## diamond cubic Si (space group #227), S_Si–F_i, charge 0, spin 1/2, about Cs symmetry, nucleus: S with 3 Si at 2.31 Å and 1 F at 2.47 Å, part of the defect, 2.31 Å from the atom with the most spin
PBEsol on HSE06 geometries results
remark: probably depends on the cell's size; sensitive to the k-mesh
e²Qq/h of ³³S: 22.1 MHz
Voronoi atomic spin population ρ: 0.033 electrons

## MgO (space group Fm-3m), S on O's site, charge +1, spin 1/2, about D2h symmetry, nucleus: S with 6 Mg at 2.31 to 2.33 Å, part of the defect and with the most spin
HSE06 results
e²Qq/h of ³³S: -37.4 MHz
electric field gradient asymmetry parameter: 0.05
Voronoi atomic spin population ρ: 0.484 electrons
net s-electron spin within the atom's projector augmented-wave sphere: 0.009 electrons
p-orbital spin population in the atom's PAW sphere: 0.345 electrons